## gaseous AlCl3(C2H4), name: trichloro(ethylene)aluminium
CCSD(T)//ωB97X-D3(BJ) results
remark: not checked against measurements; DFT may falsely share the charge between the ion's pieces
ionization energy (adiabatic, cation in loosely held pieces): 10.27 eV

## pristine Cu(111), surface Cu atom (bonded to 9 Cu, and to S of the adsorbate; 0.1 Å above the adsorbate-free surface's top heavy atom; one of 2 alike) beside the adsorbed product of the step EtSH → SEt* + H* (EtSH dissociates at a bond to H), at a coverage of 1.14/nm²
PBEsol ΔSCF on r2SCAN+rVV10 geometries results
remark: its lab check passed, but had no case like this; the product may have lower forms
Cu 2p3/2 core-level binding energy relative to E_F (calibrated against one experimental peak): 932.74 eV
XPS chemical shift of Cu 2p3/2 from the substrate component: -0.07 eV

## CHCHO* → HCO* + CH* on Ru(10-11)
rev-vdW-DF2 results
remark: not checked against measurements
ΔE_rxn (species adsorbed separately): -0.90 eV

## monoclinic HfO2 (P21/c), Mn on Hf's site, charge -1, spin 2, about C1 symmetry, nucleus: Mn with 6 O at 1.88 to 2.26 Å, part of the defect and with the most spin
PBEsol on HSE06 geometries results
remark: transition-metal guests' couplings missed their lab check; the orbital term is left out, and may be large
isotropic part of the manganese-55 hyperfine interaction: -115 MHz
axial hyperfine constant b(⁵⁵Mn) (A∥ = A_iso + 2b): 28.5 MHz

## NiCl2(10-14) surface, reaction Ni* + CO(g) → Ni(CO)* at a top Ni atom (originally bonded to 5 Cl), 1.44 nm² supercell
HSE06-D3(BJ)//r2SCAN+rVV10 results
remark: not checked against measurements
reaction energy of the ligand's uptake: -0.54 eV

## dissociative ionization of gaseous SiFBrI into SiBrI + F⁺ + 2 e⁻ by electron impact
ωB97M-V//ωB97X-D3(BJ) results
remark: not checked against measurements
thermodynamic threshold energy at 0 K: 21.99 eV

## TS1 for cleavage of the Si–N bond of Si(NH2)3–N(SiH3)2 (silicon nitride cluster model) by aqueous HF, 3 further explicit waters, etchant at 1 mol/L, associative path; at this point: Si-F forms
B3LYP-D4/C-PCM results
length of the Si–N bond to the leaving group: 1.729 Å
imaginary-mode frequency ν_i (magnitude): 112 cm⁻¹
d(Si–F) of the forming bond: 2.288 Å
∠(incoming group···central atom–leaving group): 80 degrees

## Bi3PbIn4 (I4/mcm, tetragonal), r2SCAN lattice parameters and atomic positions
r2SCAN+SOC results
remark: without dispersion, so weakly bound layers or chains may lie too far apart
resistivity–mean free path product for transport along a, constant-λ approximation: 29.8 ×10⁻¹⁶ Ω m²
ρ₀λ product along c (constant mean free path approximation): 61.8 ×10⁻¹⁶ Ω m²
ratio λ/⟨σ⟩ of mean free path to direction-averaged conductivity (constant λ): 36.0 ×10⁻¹⁶ Ω m²

## reaction of the F⁻ anion with SiF3–OSi(OSiH3)3 (model compound for SiO2) that cleaves the Si–O linkage in water, plus 3 explicit H2O, etchant conc. 1 M, proceeding associatively
LC-ωPBE-D3(BJ)/SMD//B3LYP-D4 results
remark: this method missed its lab check; no saddle was found, so a constrained structure stands in for it
G_rel of the 1st TS (forming Si–F bond, 25 °C, zero at separated reactants): 34.3 kJ/mol

## substitution of NH3 for H2O in aqueous [Co(NH3)(H2O)5]²⁺ to form [Co(NH3)2(H2O)4]²⁺
PBE0-D3(BJ)/SMD//B3LYP-D4 with no outer waters results
remark: the same calculation in ωB97M-V/SMD missed its lab check; the method's mean absolute error on like measurements is 8.8 log units
lg K for complex formation at 25 °C: 4.5

## ScI3 (R-3, rhombohedral)
rev-vdW-DF2 results
ω_max (no LO–TO splitting): 250 cm⁻¹
zero-point vibrational energy (ZPVE): 0.019 eV/atom
phonon entropy at 298 K per mole of formula units: 190.2 J/(mol K)

## surface-fluorinated monoclinic ZrO2(-111) (F coverage: 18.0 atoms/nm²), reaction Zr* + 4 F* + 2 SiBr4(g) → Zr vacancy + ZrF2Br2(g) + 2 SiFBr3(g) at a top Zr atom (originally bonded to already come out onto the surface, 6.4 Å from its site, and has 6 F), on a reconstructed surface, cell area 1.33 nm²
HSE06-D3(BJ)//r2SCAN+rVV10 results
remark: r2SCAN+rVV10 missed its lab check on which materials etch; the surface has many rebuilt forms, and lower ones may exist; the surface is metastable, as it has a lower form
overall reaction energy per atom removed: 1.89 eV

## amorphous InGaZnO4 (cooled at 270 K/ps), Ga atom (bonded to 4 O at 1.83 to 1.87 Å), defect-free, quenched sample 3
LAK on r2SCAN geometries results
remark: such values missed their lab check; a learned potential made the glass; the sign means little, as η is near 1
⁷¹Ga C_Q: -15.3 MHz

## amorphous SiO2 with 4.1 × 10¹⁴ Si-CH3 groups/cm², etch step (*O)2Si(CH3)2 + H2O(g) → (*O)2Si(CH3)(OH) + CH4(g) (H2O replacing CH3), Si center, neighbors before reaction O (1.64 Å), O (1.65 Å), C (1.84 Å) and C (1.85 Å), scission of the 1.85 Å bond, 1.45 nm² cell
HSE06-D3(BJ)//r2SCAN+rVV10 with a CCSD(T) cluster correction results
remark: not checked against measurements; one patch of a glass that a learned potential made; one site of one small amorphous model
reactant adsorption energy (negative if bound): -0.33 eV

## surface step CH2CO* + O* → CHCO* + OH* on the (0001) face of cobalt
rev-vdW-DF2 results
remark: not checked against measurements
ΔE_rxn (species adsorbed separately): -0.21 eV

## (111) surface of silicon with one H atop every top-layer Si atom, etch step (*Si)GeHF2 + H2O(g) → *SiH + GeHF2(OH)(g) (H2O breaking the last Ge-Si back bond), 1.15 nm² supercell
r2SCAN+rVV10 results
change in zero-point energy from the adsorbed state to the transition state: -0.15 eV
ZPE correction to E_TS (referenced to separated reactants): -0.06 eV
zero-point energy correction to the pre-reaction adsorption energy: 0.08 eV
difference in zero-point vibrational energy between the separated products and the separated reactants: -0.01 eV